Cs3ICl2 (#164); HSE06 hybrid DFT; calculated band gap 4.99 eV
CsTlBr2 (#166); HSE06 hybrid DFT; calculated band gap 4.04 eV
MnInF3 (Pm-3m); HSE06 hybrid DFT; calculated band gap 3.94 eV
HfTe3 (hafnium tritelluride) (#11); HSE06 hybrid DFT; calculated band gap 0.00 eV
low cordierite Mg2Al4Si5O18; HSE06 hybrid DFT; calculated band gap 6.72 eV
Pb(VO)2(PO4)2 (#14); HSE06 hybrid DFT; calculated band gap 3.76 eV
Na5GdMo4O16 (I41/a); HSE06 hybrid DFT; calculated band gap 5.41 eV
AuCrTe2 (#166); HSE06 hybrid DFT; calculated band gap 0.41 eV